Computed values

With HSE06, we obtain for the neutral lithium interstitial (Li_i) in Na2HOBr in P2_1/m, No. 11 (30-atom host supercell) a calculated largest gap near EF of 4.563 eV and a calculated ε(lowest unoccupied) − ε(highest occupied) of 0.000 eV.
Calculations on germanium substituting for silicon (Ge_Si) in WTa2HfSi2 in Fmm2, No. 42 (1 out of 12) with HSE12s yield a near-Fermi-level density of states (DOS, window half-width ≈ 0.4 eV) of 0.462 states/eV per atom.